With r2SCAN+rVV10, we obtain for SiH2(NEt2)2 adsorbed on Si(100)-(2×1), with one NH2 and one H on each dimer, and every NH2 on the same side of the row (molecularly adsorbed at 0.42 per nm²) a shortest nonbonded distance from adsorbate H to surface H of 2.00 Å.

Calculations on HBr/H:4H-SiC(0001̄), with each top-layer C bonded to a single H (molecularly adsorbed at 1.02 per nm²) with r2SCAN+rVV10 yield a shortest nonbonded distance from adsorbate H to surface H of 2.15 Å and a largest change in Br-H bond length on adsorption of 0.006 Å.